{"formula": "tetragonal CeC2", "sg": "I4/mmm", "xc": "r2SCAN+D3", "remark": "in its own antiferromagnetic order", "total magnetic moment per atom [μ_B/atom]": 0.0}
{"formula": "A15 AuNb₃", "xc": "r2SCAN+D3", "total magnetic moment per atom [μ_B/atom]": 0.1}